First-principles data

crystal & system & functional & work function φ [eV] \\
\hline
WMo2 & thin (110)-oriented layer, about 9 Å thick, with Ta for the outermost Mo & DFT (LDA) & 4.97 \\
TiSi2-type titanium digermanide & (100) surface, 3.8 Å film & DFT-PBEsol & 4.06 \\